| crystal | space group | functional | volumetric thorium density ρ_Th (RPA) [g/cm^3] |
|---|---|---|---|
| Th4PS3 | Pm-3m | derived from the RPA on the volume (on r²SCAN's orbitals) | 8.26 |
| orthorhombic SnCu2Th2 | No. 65 | derived from the RPA on the volume (on r²SCAN's orbitals) | 6.75 |
| hexagonal Pt3Th | No. 194 | derived from the RPA on the volume (on r²SCAN's orbitals) | 5.16 |
| monoclinic Pd2Th3Si4 | No. 12 | derived from the RPA on the volume (on r²SCAN's orbitals) | 6.19 |
| Th4CSe3 | Cmmm | derived from the RPA on the volume (on r²SCAN's orbitals) | 7.87 |